Calculated properties

α-quartz silica (space group P3₂21, #154), fluorine-nitrogen pair (Fᵢ–N(O)), charge 0, atom: N with 1 F at 1.45 Å and 2 Si at 1.71 Å, part of the defect
functional: r²SCAN
Bader charge of N (ground state): -1.21 e

InGaZnO₄ in a low-density amorphous state at 5.24 g/cm³, hydroxyl's O at interstitial H (charge +1)
functional: r²SCAN ΔSCF
remark: a learned potential made the glass; some sites aren't minima in HSE06; some sites include a lasting rearrangement of the glass
scatter (1σ) of the core-level O 1s binding-energy shift (over 31 sites): 0.45 eV